| Formula | Symmetry | Method | Result |
|---|---|---|---|
| Ba3Sr(C2O4)4 | P1 | r2SCAN meta-GGA | C24 0.3 GPa; C25 1.2 GPa; C26 1.1 GPa; C34 1.6 GPa; C35 -2.5 GPa; C36 -3.7 GPa |
| Bi1 Mg4 Pd5 | P4/mmm | r2SCAN meta-GGA | C11 114 GPa; C12 110 GPa; C13 83.2 GPa; C33 149 GPa; C44 42.9 GPa; C66 52.4 GPa |
| Al2 Ga1 Y2 | C2/m | r2SCAN meta-GGA | C11 153 GPa; C12 45.3 GPa; C13 27.0 GPa; C22 125 GPa; C23 61.0 GPa; C33 130 GPa |
| Co1 Pt5 | Amm2 | r2SCAN meta-GGA | C11 299 GPa; C12 176 GPa; C13 123 GPa; C22 447 GPa; C23 170 GPa; C33 381 GPa |
| Ni3VSe4 | P-43m | r2SCAN meta-GGA | C11 84.2 GPa; C12 23.0 GPa; C44 18.1 GPa |
| S3 Sc2 Zr1 | P6₃/mmc | r2SCAN meta-GGA | C11 189 GPa; C12 80.4 GPa; C13 80.6 GPa; C33 186 GPa; C44 85.7 GPa |
| Al1 Cu1 Ni3 Y1 | P2/m | r2SCAN meta-GGA | C44 70.8 GPa; C55 66.6 GPa; C66 67.0 GPa; C15 -9.8 GPa; C25 6.5 GPa; C35 4.7 GPa |
| Y4SbS2 | Cmcm | r2SCAN meta-GGA | C44 33.7 GPa; C55 46.1 GPa; C66 69.2 GPa |
| Bi1 La1 O2 Te1 | I4mm | r2SCAN meta-GGA | C11 151 GPa; C12 45.7 GPa; C13 41.3 GPa; C33 97.9 GPa; C44 2.3 GPa; C66 50.9 GPa |
| C3 Cr2 Dy2 | C2/m | r2SCAN meta-GGA | C46 18.9 GPa |
| Y4BiS2 | Cmcm | r2SCAN+rVV10 | C44 33.5 GPa; C55 45.6 GPa; C66 68.0 GPa |
| Mo4 Nb1 W1 | C2/m | r2SCAN meta-GGA | C46 0.5 GPa |